First-principles data

1. BaCuBSe$_{3}$ (P2$_{1}$, #4): HSEsol formation energy per atom -0.9 eV/atom